First-principles data

NiSe2 (nickel diselenide) (P-3m1), under biaxial strain of -2.4% in the (0001) plane; mBEEF; DOS within ~0.2 eV of EF 0.428 states/eV per atom; average band velocity magnitude at EF 4.738 10⁵ m/s